Task: estimate the PBEsol on HSE06 geometries result for a F–Ge defect pair (F_O–Ge_La) in hexagonal La2O3 (charge +1, spin 1/2, on the O site with 6 La at a mean 2.73 Å, about Cs symmetry, nucleus: La with 7 O at 2.36 to 2.78 Å, 3.92 Å from the atom with the most spin, mean of 2 alike) (remark: this charge is never the stable one).
Answer: net spin on the atom (in its Voronoi cell) 0.007 electrons

Task: estimate the HSE06 on r²SCAN geometries result for a Zn atom (bonded to 4 O; to 5 O without the defect; 3.22 Å from the defect) at an O vacancy holding two H (charge 0; as two H on metals; the missing O was bonded to 4 Zn; nearest metals Zn at 1.6 Å, Zn at 2.1 Å, Zn at 2.1 Å, Zn at 2.7 Å and Zn at 3.5 Å) in amorphous Ga-Zn-O with Ga:Zn = 1:5 (remark: such values missed their lab check; a learned potential made the glass; includes a lasting rearrangement of the glass).
Answer: quadrupole coupling C_Q of ⁶⁷Zn -33.1 MHz